Within DFT-HSE06, the vacancy–Mn complex (V<sub>Ga</sub>–Mn<sub>Ga</sub>) in GaN (charge -3, spin 2, about Cs symmetry, nucleus: Mn with 4 N at 1.83 to 2.07 Å, part of the defect and with the most spin) (remark: not checked against measurements; may be spin-contaminated) is found to have a ⁵⁵Mn NQCC (eQV_zz/h) of -30.3 MHz and a quadrupolar asymmetry parameter η<sub>Q</sub> of 0.19.